Simulation summary

formula & space group & system & method & remark & result \\
\hline
TlCrO$_2$Cl$_2$ & Pmm2 & sheet, 1 layer & rVV10 & doubtful & EA 6.14 eV \\
B8 aluminum monophosphide & - & (10$\bar{1}$0) face, 12.4 Å film & HSE12 & doubtful: it includes the strain energy of another functional's geometry & surface formation energy 1.22 J m⁻² \\
Nb$_2$W$_8$Mo & C2/m & (100) face, 15.6 Å film & r2SCAN & - & N(E) within ~0.2 eV of E$_F$ 0.584 states/eV per atom \\
manganese disilicide & I4/mmm & (001) face, 7.3 Å film & PBEsol & - & mean NN distance 2.426 Å; geometric slab thickness excluding atomic radii 6.249 Å; shortest interatomic distance 2.402 Å \\
HfPtPd$_2$ & P4/mmm & - & PET-MAD-S 1.6 (machine-learned potential) & - & single-crystal elastic constant C44 86.63 GPa; Poisson's ratio (Voigt–Reuss–Hill average) 0.305 \\
Y2NiZn & P4/mmm & - & PBEsol & - & single-crystal elastic constant C13 55.48 GPa; single-crystal elastic constant C33 117.4 GPa; single-crystal elastic constant C44 33.92 GPa; Poisson's ratio (Voigt–Reuss–Hill average) 0.302; v$_L$ (polycrystal) 4.518 km/s; polycrystalline shear wave velocity 2.406 km/s \\
PdPtSb$_2$ & P$\bar{3}$m1 & (10$\bar{1}$0) face, 10.7 Å film & PET-OMat-S (machine-learned potential) & - & surface formation energy 0.58 J m⁻² \\
KInBr3 & P-3 & Ca substituting for K (9-fold site), 1 in 8 & LDA & doubtful: the moment doesn't fit the electron count, so bands are partly filled on this k-mesh & total spin moment m$_s$ of the cell 0.776 Bohr magnetons; maximum local spin moment 0.157 Bohr magnetons \\
ordered In$_{0.5}$Al$_{0.5}$Se & C2/c & (100) face, 12.0 Å film & r2SCAN & - & surface formation energy 0.12 J m⁻² \\
RbAuI$_4$O$_{12}$ & C2 & neutral missing iodine atom (site 2 of 2), 36-atom cell & r2SCAN & - & average outward movement of the atoms coordinating the defect site -0.822 Å; maximum displacement of a host atom from its unrelaxed position 2.017 Å \\
CaNbBi$_2$O$_8$ & Cmmm & (010) face, 10.7 Å film & vdW-DF-cx & doubtful: it includes the strain energy of another functional's geometry & surface formation energy 0.71 J m⁻² \\
AcZnPO & P4/nmm & (100) face, 10.2 Å film & r2SCAN & - & EA 2.61 eV \\
Cd$_2$HgS$_2$Te & I$\bar{4}$m2 & phosphorus at the tellurium position, 1 in 5 & DD-r²SCANH & doubtful & total spin moment m$_s$ of the cell 1 Bohr magnetons \\
KTlCl$_2$ & P4/mmm & neutral missing thallium atom, 32-atom cell & HSE06 & - & theoretical largest spacing between adjacent energy levels near the Fermi level 3.318 eV; theoretical gap between the highest occupied and lowest unoccupied levels 0.000 eV \\
Pb$_4$SnSe$_2$Te$_3$ & Imm2 & - & HISS & doubtful & hole eff. mass (directional harmonic avg.) 0.107 m_e \\
full-Heusler MnCo$_2$Ge & - & lithium at the germanium position, 1 in 8 & r²SCAN+rVV10 & - & energy of substitution 2.28 eV \\
Zr$_3$VIn$_2$C$_2$ & P3m1 & (11$\bar{2}$0) face, 4.9 Å film & PBEsol & - & WF 3.59 eV \\
RuPtNi$_2$ & I$\bar{4}$m2 & - & MACE-MPA-0 (machine-learned potential) & - & G$_{Hill}$ 108.8 GPa; polycrystalline Young's modulus (Hill) 285.6 GPa; single-crystal elastic constant C11 329.0 GPa; single-crystal elastic constant C12 214.9 GPa; single-crystal elastic constant C13 201.5 GPa; single-crystal elastic constant C33 409.0 GPa \\
BaPdGa$_6$ & P4/mmm & copper at the palladium position, 1 in 4 & HISS & - & N(E) within ~0.4 eV of E$_F$ 0.232 states/eV per atom \\
Ca$_4$Mg$_3$ & R$\bar{3}$ & neutral missing calcium atom (next to 2 Ca and 6 Mg), 28-atom cell & r2SCAN & - & average outward movement of the atoms coordinating the defect site -0.461 Å; maximum displacement of a host atom from its unrelaxed position 0.615 Å \\
Fe5CoNi4 & - & (110) film, about 8 Å thick ({310} on the underlying tetragonal axes), with Mn for the outermost Fe & v2-sregTM & - & N(E) within ~0.2 eV of E$_F$ 0.749 states/eV per atom; electron spin polarization in an energy window around E$_F$ -55.00 %; maximum local spin moment 3.888 Bohr magnetons \\
YRhAl$_4$Ge$_2$ & R$\bar{3}$m & (11$\bar{2}$0) face, 10.2 Å film & LDA & doubtful: it includes the strain energy of another functional's geometry & surface formation energy 1.44 J m⁻² \\
Pd$_3$NiSi$_4$ & Pm & neutral missing palladium atom (site 3 of 3), 32-atom cell & PBEsol & - & N(E) within ~0.4 eV of E$_F$ 0.286 states/eV per atom \\
Hf$_2$Ge & I4/mcm & beryllium at the germanium position, 25% Be & r2SCAN & - & unit-cell edge length a 6.568 Å; length of lattice vector c 5.245 Å; ⟨d$_{NN}$⟩ (dopant site, 10-fold coordination) 2.739 Å; ΔV$_{atom}$/V$_{atom}$ -1.788 % \\